Computed values

[r2SCAN molecular dynamics] initially bare Si(100), with buckled dimers (p(2×2)), then modified (added Cl: 8.5 per nm²), recoil ejection of SiCl3 from the surface, kick along the outward normal to the group SiCl3 as a whole, which has 1 Si-Si bond to the surface and whose Si lies 1.35 Å below the highest atom, 1.18 nm² cell at 0 K, one trajectory after a recoil of 3.378 eV (remark: may be off, as the trajectory didn't conserve energy well): potential energy gain after 23.68 fs = 0.43 eV, potential energy gain after 51.5 fs = 1.16 eV, potential energy gain after 87.27 fs = 2.08 eV, potential energy gain after 158.82 fs = 2.81 eV, potential energy gain after 425.12 fs = 2.98 eV
[r2SCAN molecular dynamics] clean (100) surface of tungsten, one impact of a neutral 25 eV He atom, incident along the normal, on a line that passes 1.29 Å from W at the top and 1.64 Å from W at the top, slab at 0 K, depths below the host's highest atom, negative above it (remark: one trajectory, not a mean): potential energy gain after 61.2 fs = 2.94 eV, potential energy gain after 104.2 fs = 2.83 eV
[r2SCAN molecular dynamics] clean (111) surface of platinum, one impact of a neutral 6.8 eV Xe atom, incident at 30° from the normal, on a line that passes 1.34 Å from Pt at the top and 1.09 Å from Pt at the top, slab at 0 K, depths below the host's highest atom, negative above it (remark: one trajectory, not a mean): potential energy gain after 122.4 fs = 1.97 eV, potential energy gain after 152.4 fs = 2.26 eV, potential energy gain after 210.3 fs = 2.04 eV, potential energy gain after 267.3 fs = 1.84 eV, potential energy gain after 296 fs = 1.53 eV, potential energy gain after 353.5 fs = 1.32 eV